First-principles data

| compound | space group | theory | calculated electronic gap between occupied and empty levels [eV] |
|---|---|---|---|
| InGa7As2Sb6 | P1 | DFT (LDA) | 0.055 |